optB88-vdW//r2SCAN+rVV10 predicts that the reaction Mo(cht)(CO)3 → Mo(cht)(CO)2* + CO* (and then CO leaves to the gas; Mo(cht)(CO)3 = tricarbonyl(cycloheptatriene)molybdenum) at a full inhibitor layer of pyridine (bound by pyridine → C5H4N* + ½ H2; 4.5 per nm²), less one molecule per cell, on bare TiN(100) slab (1.78 nm² surface unit cell) (remark: not checked against measurements; a spectator ligand has slipped on or left its metal; an unconfirmed saddle; its electronic state is in doubt) has a surface reaction barrier starting from the adsorbed state of 1.84 eV.

rev-vdW-DF2//r2SCAN+rVV10 predicts that the reaction [C3H7O]* + HfCl4 → Cl* + [C3H7O]HfCl3 at a full inhibitor layer of isopropanol (bound by iPrOH + OH* → C3H7O* + H2O; 5.0 per nm²) on amorphous HfO2 with 6.7 OH per nm² (1.19 nm² cell) (remark: not checked against measurements; one patch of a glass that a learned potential made; other bonds change too) has an energy of the adsorbed products relative to the separated reactants of -0.58 eV and an overall reaction energy, separated reactants to separated products of 0.09 eV.

transition-state theory on r2SCAN+rVV10 predicts that the reaction O-H* + AlH3(NMe3) → O-AlH2(NMe3)* + H2 (AlH3(NMe3) = trihydrido(trimethylamine)aluminium) on amorphous SiO2 with 4.1 OH per nm² (1.45 nm² cell, gas at 10 Pa) (remark: not checked against measurements; one patch of a glass that a learned potential made; the slab has a lower form) has a log10(A$_{des}$ / s⁻¹) for the gaseous product at 250 °C of 12.5 and a log10 of the desorption rate constant of the gaseous product in s⁻¹ at 250 °C of 12.7.

transition-state theory on r2SCAN+rVV10 predicts that MoOF4 adsorbed on a full inhibitor layer of butanethiol (bound by BuSH → C4H9S* + ½ H2; 6.1 per nm²) on clean W(110) (1.48 nm² surface unit cell) (remark: not checked against measurements; the adsorbed precursor is ionized, so this holds only at about one per cell; with estimated vibrations) has a molecular desorption activation energy from the local Arrhenius slope at 400 °C of 1.13 eV, a log10(A$_{des}$ / s⁻¹) for molecular desorption at 400 °C of 15.9, a log10(k$_{des}$/s⁻¹) for molecular desorption at 250 °C of 5.0, a log10(k$_{des}$/s⁻¹) for molecular desorption at 400 °C of 7.4 and a log10(k$_{des}$/s⁻¹) for molecular desorption at 550 °C of 9.0.

RPBE//r2SCAN+rVV10 predicts that the reaction Ru(acac)3 → Ru(acac)2* + acac* (Ru(acac)3 = tris(acetylacetonato)ruthenium) on clean Ru(0001) (1.57 nm² surface unit cell) (remark: r2SCAN+rVV10 missed its lab check on barriers; a higher saddle may lie on the way) has an E$_{TS}$ relative to the separated reactants of 1.77 eV.

r2SCAN+rVV10 gives the reaction HfCp(NMe2)3 → C11H22HfN3* + H* (by C-H scission; HfCp(NMe2)3 = (cyclopentadienyl)tris(dimethylamido)hafnium) at a full inhibitor layer of thiophene (bound by thiophene → C4H3S* + ½ H2; 4.7 per nm²), less one molecule per cell, on clean Cu(111) (1.48 nm² surface unit cell) (remark: not checked against measurements) an E$_{TS}$ relative to the separated reactants of 0.20 eV, a surface reaction barrier starting from the adsorbed state of 1.04 eV and a TS energy on the inhibited surface relative to that on the uninhibited surface, each at its best site of 0.84 eV.

rev-vdW-DF2//r2SCAN+rVV10 predicts that MoO2Cl2 adsorbed on a full inhibitor layer of butanethiol (bound by BuSH → C4H9S* + H*; 3.6 per nm²), less one molecule per cell, on clean CoSi$_2$(111) whose top three atomic planes are Si, Co and Si, in that order (1.10 nm² surface unit cell) (remark: not checked against measurements) has an adsorption energy for molecular (undissociated) adsorption, negative if favourable of -1.97 eV.

transition-state theory on r2SCAN+rVV10 gives the reaction Ru(EtCp)(dmpd) → C14H19Ru* + H* (by C-H scission; Ru(EtCp)(dmpd) = (2,4-dimethylpentadienyl)(ethylcyclopentadienyl)ruthenium) on clean Mo(110) (in-plane cell area 1.12 nm², pressure of the gas 10 Pa) (remark: this method missed its lab check on sticking probabilities; a lower path may exist; crowded by its periodic images; the adsorbed molecule has a nearly broken bond) a k$_B$ T² d ln k/dT for the reaction from the adsorbed state at 250 °C of 0.63 eV, a log₁₀ of the Arrhenius prefactor for the surface reaction starting from the adsorbed state, in s⁻¹, at 250 °C of 12.8 and a lg(k/s⁻¹) for the reaction starting from the adsorbed state, 250 °C of 6.8.